Computed values

Compound; Case; Method; Remark; C_Q(¹⁷O) [MHz]; EFG asymmetry parameter η
melt-quenched amorphous InGaZnO₄ (quench rate 3 K/ps); "O atom (of a hydroxyl; neighbours Ga at 1.90 Å (which has 4 O), Ga at 2.03 Å (5 O); H at 0.978 Å; 0.98 Å from the defect) at interstitial H (charge +1; as a hydroxyl; nearest metals Ga at 2.3 Å, Ga at 2.4 Å, In at 2.6 Å, Ga at 3.0 Å and Ga at 3.0 Å)"; DFT-r2SCAN; "such values missed their lab check; a learned potential made the glass"; 5.44; 0.71